Mg2CdO3 (P-3m1)
functional: DD-r2SCANH with spin-orbit coupling
theoretical band gap Eg: 4.96 eV

Y3Co8Sn4 (P6_3mc)
functional: r²SCAN
formation energy per atom: -0.27 eV atom⁻¹

Sc2FeRh5B2 (P4/mbm)
functional: r²SCAN
G: 103 GPa
Young's modulus E: 265 GPa

Ba3SiO5 (I4/mcm), gap: HSE06, wavelength: 589, thickness: 500
functional: r2SCAN with independent particles and HSE06's gap, at long wavelengths
static refractive index in the independent-particle approximation: 1.84
independent-particle birefringence Δn in the long-wavelength limit: 0.008